Simulation summary

r²SCANh predicts that Al2As5B2In [Cm] has an E_mix (ref. Al3B2As5 and In3B2As5, both Imm2) of 6.652 meV/atom.